DFT results

Calculations on ordered In0.25Al0.75Sb (P-43m) with BLYP yield a calculated Eg^dir of 0.351 eV.
Calculations on Mo6RuNi (Pm-3) with PBEsol yield an electronic density of states near the Fermi level (within about 0.2 eV) of 1.228 states/eV per atom, a polycrystalline shear modulus in the Voigt-Reuss-Hill approximation of 74.11 GPa, a Young's modulus E in the Hill approximation of 204.3 GPa, a C11 of 502.7 GPa, a C12 of 169.2 GPa and a C44 of 40.03 GPa.
Calculations on Ag3AsS4 (I-42m) with HISS (remark: doubtful) yield a hole conductivity effective mass (directional harmonic mean) of 0.896 m₀.
Calculations on thortveitite-type Sc2Ge2O7 (C2/m) with PBEsol yield an E_f of -2.60 eV per atom.
Calculations on MgLi2SiSe4 (Pmn2_1) with PBEsol yield a CBM effective mass of 0.25 m₀.
Calculations on ordered BeSn0.5Si0.5P2 (I-4) with PBEsol yield a CBM effective mass of 0.32 m₀.
Calculations on FrICl2 (R-3m) with PET-MAD-S 1.6 (machine-learned potential) yield a cell volume per atom of 35.3 Å^3/atom.
With r2SCAN+SOC, we obtain for SnGeBi2Te5 (R3m) a calculated electronic band gap of 0.00 eV.
With PBEsol, we obtain for wurtzite InSb (+1.5% shear strain between [0001] and [1-100]) a frequency of the lowest Γ-point optical mode (negative values denote imaginary frequencies) of 27.88 cm-1.
Calculations on TiTa3C2P2 (P3m1) with MACE-MPA-0 (machine-learned potential) (remark: without LO-TO splitting) yield a top zone-centre optical mode of 533 cm-1.
Calculations on lithium niobate-type MgTiO3 with DD-r2SCANH yield a calculated Eg^dir of 5.794 eV. Experiment gives MgTiO3 (geikielite, R-3) a band gap of 3.7 eV.
Calculations on RbMgN3O6 (R3) with LDA yield a CBM effective mass of 3.34 m₀.
Calculations on RbGaBrCl2 (P1) with LDA (remark: doubtful) yield a hole conductivity effective mass (directional harmonic mean) of 2.155 m₀.
Calculations on AuInTe2 (P1) (+0.8% biaxial strain in the (001) plane) with DSH yield a calculated Eg^dir of 1.639 eV.
Calculations on H3S2 (P1) (at 1.5 GPa) with r2SCAN+D3(BJ) yield a frequency of the lowest Γ-point optical mode (negative values denote imaginary frequencies) of 67.71 cm-1.
With r2SCAN, we obtain for Ti3RuCd2 (P4/mmm) a net magnetic moment μ of 0.03 μ_B/atom.
With Stillinger-Weber (force field), we obtain for Hg3Se2Te (C222) a cell volume per atom of 29.9 Å^3/atom.
Calculations on Na2HgSiS4 (I-42m) with r2SCAN+D4 (remark: doubtful: it includes the strain energy of another functional's geometry) yield an E_f of -0.93 eV per atom.
With r2SCAN, we obtain for LaRuC2 (Cmcm) an a-axis lattice constant of 4.362 Å, a unit-cell parameter b of 9.852 Å, a c lattice constant of 5.336 Å, a mass per unit volume of 7.646 g/cc and an average nearest-neighbor distance of 1.883 Å.
Calculations on BiSb3S4Te2 (Pm) with HSE06+D3(BJ) (remark: doubtful) yield a hole conductivity effective mass (directional harmonic mean) of 0.365 m₀.
With PBEsol, we obtain for CaPdGa2Sn (I4mm) (on the lattice of CaPdGa2Ge) a frequency of the lowest Γ-point optical mode (negative values denote imaginary frequencies) of 63.45 cm-1.
Calculations on NaCdClBr2 (P2_1/m) with LDA (remark: doubtful: it includes the strain energy of another functional's geometry) yield an E_f of -1.42 eV per atom.
With r2SCAN, we obtain for HgGaAlTe3Se (P1) (remark: doubtful) a CBM effective mass of 0.18 m₀.
With r2SCAN, we obtain for CdSiBi2 (I-42d) a cell volume per atom of 33.6 Å^3/atom.
Calculations on Sc4GeO8 (C2/m) with r2SCAN yield a cell volume per atom of 11.9 Å^3/atom.
With PBEsol, we obtain for ordered Sc0.25Ga0.25Al0.5N (Cmmm) a calculated Eg^dir of 2.237 eV.
Calculations on Ge3C (P-4m2) with LAK yield an electronic density of states near the Fermi level (within about 0.4 eV) of 0.051 states/eV per atom.
Calculations on NaMoIn2F6 (Fm-3m) with r2SCAN+rVV10 (remark: doubtful) yield a hole conductivity effective mass (directional harmonic mean) of 7.582 m₀.
Calculations on B2AsN (P-4m2) (at 8 GPa) with SG4 yield a cell volume per atom of 9.0 Å^3/atom.
Calculations on TaAu2 (I4/mmm) with PBEsol yield an electronic density of states near the Fermi level (within about 0.2 eV) of 0.687 states/eV per atom and a mean magnitude of the group velocity on the Fermi surface of 3.858 10⁵ m/s.
Calculations on zinc-blende SiGe (F-43m) (+1.5% shear strain between [001] and [110]) with PBEsol on HSE06 bands with spin–orbit coupling yield a directionally averaged electron mobility at 300 K of 815.4 cm² V⁻¹ s⁻¹ and an orientation-averaged mobility of holes at 300 K of 2737 cm² V⁻¹ s⁻¹.
Calculations on Mo3Ag (P2/m) with PET-OMat-S (machine-learned potential) (remark: without LO-TO splitting) yield a top zone-centre optical mode of 229 cm-1.